The (101) facet of tetragonal HfWO₄ [P4/mmm] (5.7 Å thick film) was studied in GGA-PBEsol, where its work function equals 3.75 eV.

Within r²SCAN, As substituting for S in a sheet of ZrS2 (under +1% of biaxial strain in its plane, 12.5% As) is found to have a work function of 6.37 eV.

Within PBE+D4, the (110) surface of CuGaAl [F-43m] (12.2 Å film) is found to have a work function of 4.45 eV.

A slab model of the (110) surface of NiAg (approximately 8 Å thick) was studied in GGA-PBE, where its work function equals 4.68 eV.